Simulation summary

Crystal & Space group & Functional & Magnetic moment [μB per atom] \\
\hline
MnSn$_{2}$ & I4/mcm, #140 & r2SCAN meta-GGA & 0.00 \\
O$_{4}$RuSr & I4$_{1}$/a, #88 & r2SCAN meta-GGA & 0.00 \\
GeS$_{2}$Sn & Pmc2$_{1}$, #26 & r2SCAN meta-GGA & 0.00 \\
AlO$_{3}$Ta & C2/m, #12 & HSE06 hybrid DFT & 0.00 \\